DFT results

Crystal & Symmetry & System & Theory & Remark & Result \\
\hline
a-In–Ga–Zn–O with cation ratio In:Ga:Zn = 3:2:1 & - & O atom (neighbours Ga at 1.88 Å (which has 4 O), Ga at 2.01 Å (5 O), In at 2.13 Å (5 O), In at 2.45 Å (5 O); 3.39 Å from the defect) at an O vacancy (charge 0; the missing O was bonded to 1 In, 1 Ga and 2 Zn; nearest metals In at 1.7 Å, Zn at 1.9 Å, Zn at 2.2 Å, Ga at 2.6 Å and In at 3.6 Å), smeared by 1 eV, energy axis anchored to the peak position measured for ZnO & r2SCAN with half a core hole & such values missed their lab check; a learned potential made the glass; includes a lasting rearrangement of the glass & oxygen K-edge photoabsorption onset (defined by σ reaching 0.25 Mb) 532.34 eV; O K-edge absorption centroid position in the 528–548 eV window 538.68 eV; position of the 1st of 4 absorption peaks at the O K edge 534.1 eV; energy of the 2nd of 4 maxima in the oxygen K-edge X-ray absorption spectrum 535.7 eV; energy of the 3rd of 4 absorption maxima at the oxygen K edge 537.7 eV; O K-edge XAS peak position (4th of 4 peaks) 546.4 eV \\
Ga3AlP4 & P-43m & Ce on Al's site, an ordered alloy & DFT (r2SCAN) & - & N$_{unpaired}$ (q = +1) 0.0; N$_{unpaired}$ (q = 0) 1; local magnetic moment on the Ce atom in charge state 0, within its PAW sphere 0.93 μ_B \\
Al(CH$_3$)$_3$Cl(ads) → Al(CH$_3$)$_2$Cl(ads) + CH$_3$(ads) on Al-terminated ZrAl3-type ZrAl$_3$(110) & - & - & r2SCAN+rVV10//rev-vdW-DF2 & this method puts whole depositions too far uphill & reaction energy with each species adsorbed separately -0.75 eV \\
bare Rh(111) & - & ordered monolayer of the phosphonic acid C8H19O3P (R-PO(OH)2 → RPO3H* + ½ H2, R = octyl), 3.22 molecules per nm², 1 per cell & rev-vdW-DF2 & this kind of calculation missed its lab check; such changes were mostly too negative & WF shift vs. uncoated substrate -1.44 eV \\